Calculated properties

Ta3Mo5 (Im-3m) by MACE-MPA-0 (machine-learned potential) => enthalpy of mixing ΔH_mix with respect to pure Im3̄m molybdenum and Im3̄m tantalum -157.1 meV per atom, Poisson's ratio (Hill) 0.354, longitudinal sound speed in the polycrystalline material 5.648 km/s, transverse sound velocity vt of the polycrystalline aggregate 2.685 km/s, Debye temperature from elastic constants 352.6 K